Calculated properties

[HSE] GaCdSc₂ (space group Immm): atomic volume = 20.3 A^3/atom
[r²SCAN] InZr₃B₄ (space group Pmmm): atomic volume = 13.2 A^3/atom
[HSE] SnLa₂CaC (space group P4/mmm): atomic volume = 27.4 A^3/atom
[GGA-PBEsol] Cd₂MgS₂Se (space group I4̄m2): atomic volume = 25.1 A^3/atom
[r2SCAN+rVV10] ZrIn₂Cl₆ (space group P3̄m1): atomic volume = 27.1 A^3/atom
[PET-MAD-S 1.6+D3(BJ) (machine-learned potential)] Cs₂SeN₂ (space group R3̄m): atomic volume = 31.0 A^3/atom
[r²SCAN] Ti₄HfSc (space group P6̄): atomic volume = 19.2 A^3/atom
[r2SCAN+D3(BJ)] YLiS₂ (space group I4₁/amd): atomic volume = 20.2 A^3/atom
[rev-vdW-DF2] AlTlHgSeTe₃ (space group P1): atomic volume = 33.3 A^3/atom
[LDA] Ag2Cu2BiSb (space group P-4m2): atomic volume = 19.3 A^3/atom
[r2SCAN+D3(BJ)] FrKBr2 (space group R-3m): atomic volume = 42.3 A^3/atom
[GGA-PBEsol] VLaBa₂O₆ (space group Fm3̄m): atomic volume = 14.9 A^3/atom